DFT results

HfC (hafnium carbide) [P-3m1] by r2SCAN -> density 12.50 g/cm³, energy above competing phases 111 meV/atom, cohesive energy 7.96 eV/atom, states at Fermi level 0.13 per eV per atom; vs measured: HfC (Fm-3m): density 12.6 g/cm³ (298 K); HfC (cubic, Fm-3m): cohesive energy 8.05 eV per atom (atomization energy from thermochemical data at 298 K)
ScTa2B6 (scandium tantalum boride) [R-3m] by PBE -> density 9.34 g/cm³, energy above competing phases -137 meV/atom, cohesive energy 7.28 eV/atom, states at Fermi level 0.20 per eV per atom
PdI2Br [Fddd] by r2SCAN+rVV10 -> density 6.17 g/cm³, energy above competing phases 1 meV/atom, cohesive energy 2.46 eV/atom
SrGaTaO5 [C2/c] by r2SCAN -> density 6.36 g/cm³, energy above competing phases -5 meV/atom, cohesive energy 6.30 eV/atom
LuZr4Pb3Se (lutetium zirconium lead selenide) [P-31m] by r2SCAN -> density 9.98 g/cm³, energy above competing phases 59 meV/atom, cohesive energy 4.90 eV/atom, states at Fermi level 0.41 per eV per atom
Pa2Ru3Si (protactinium ruthenium silicide) [R-3m] by r2SCAN -> density 12.87 g/cm³, energy above competing phases -10 meV/atom, cohesive energy 6.73 eV/atom, states at Fermi level 0.98 per eV per atom
NaTa2NbO6 (sodium tantalum niobium oxide) [Immm], NM calculation by r2SCAN -> density 8.02 g/cm³, cohesive energy 6.84 eV/atom, states at Fermi level 0.054 per eV per atom
Mg2NiFeO4 (magnesium nickel iron oxide) [Imma] by r2SCAN+U -> density 4.96 g/cm³, energy above competing phases 45 meV/atom
Cs5Co3O8 [I-4] by r2SCAN+U -> density 4.75 g/cm³, energy above competing phases 86 meV/atom
intermetallic TaMnCo2 [P4/mmm] by r2SCAN -> density 11.06 g/cm³, energy above competing phases 45 meV/atom, cohesive energy 5.40 eV/atom, states at Fermi level 0.42 per eV per atom
Sr2TiGeO6 [P4/mmm] by r2SCAN -> density 5.67 g/cm³, energy above competing phases 31 meV/atom, cohesive energy 5.88 eV/atom
chalcopyrite CuBS2 by PBEsol -> density 4.18 g/cm³